* rhombohedral KSmTe₂ [R-3m, #166]: hybrid DFT (HSE06) n_i at 900 K 1.1e+15 cm^-3
* monoclinic LaCuSe₂ [P2₁/c, #14]: r2SCAN+SOC n_i at 600 K 4.7e+14 cm^-3, n_i at 900 K 5.3e+16 cm^-3
* hexagonal Ca₂CuZn₂P₃ [P6₃/mmc, #194], at 300 K: DFT (r2SCAN) grain-interior phonon thermal conductivity parallel to a at 100 nm grain size 4.5 W/(m·K), b-axis κ_ph within one 100 nm crystallite 4.5 W/(m·K), grain-interior phonon thermal conductivity parallel to c at 100 nm grain size 1.8 W/(m·K)
* orthorhombic Ba₂Si₅N₈ [Pmn2₁, #31]: hybrid DFT (HSE06) high-frequency dielectric constant ε_∞ 4.44, real part of the refractive index 2.11, optical anisotropy Δn 0.017, reflectance R (hν < E_g) 0.127, electronic polarisability 24.1 Å³ per formula unit
* yttrium aluminum garnet (Y₃Al₅O₁₂): DFT (r2SCAN) gravimetric heat capacity (T = 300 K) 0.593 kJ/(kg K)
* orthorhombic Ta₃W [Immm, #71]: DFT (r2SCAN) room-temperature resistivity 12.0 μΩ cm
* orthorhombic Sr₃BiP [Pnma, #62]: r2SCAN+rVV10 and r2SCAN frequency of the strongest IR mode 230 cm^-1, intensity of the strongest IR band 420 km/mol, total infrared intensity 1730 km/mol, frequency of the highest polar LO mode 281 cm^-1
* BaCdP2O7 [P-1], at 300 K: DFT (r2SCAN) grain-interior phonon thermal conductivity parallel to a at 100 nm grain size 1.3 W/(m·K), b-axis κ_ph within one 100 nm crystallite 0.86 W/(m·K), grain-interior phonon thermal conductivity parallel to c at 100 nm grain size 0.96 W/(m·K)